crystal	space group	system	functional	remark	result	measured
α-Fe2O3	R-3c, #167	(01-12) surface plane, top layer O, then Fe, from the bulk band edges	HSE06	-	electron affinity χ 3.5 eV	Fe2O3 (α, R-3c): electron affinity = 4.5 eV
HfO2	Pca2_1, #29	Hf vacancy defect	r2SCAN	v_Hf can rearrange into a lower defect	metastable E(2−/3−) - E_VBM 1.12 eV	-
RbYS2	R-3m	interstitial H, in the growth that favours it most	r2SCAN+rVV10 with HSE06 band edges	-	defect formation energy E^f for a mid-gap Fermi level 1.68 eV	-
BaZn3ScGaO7	P6_3mc, #186	(11-20) surface plane, top layer half a plane of Zn2O4, then BaZnScGaO3, from the bulk band edges	r2SCAN	-	electron affinity χ 3.2 eV	-